First-principles data

Al3P2As (P21), Si substituting for P (site 2 of 2), 1 in 16 by SOGGA11 (remark: doubtful) => total spin moment m_s of the cell 0.249 Bohr magnetons, highest spin moment of any atom 0.033 Bohr magnetons
Pt2AgS4 (I41/amd, no. 141), chlorine at the sulfur position, on 1 of 16 sublattice sites by r2SCAN+rVV10+SOC (remark: doubtful: it includes the strain energy of another functional's geometry) => energy of substitution -0.27 eV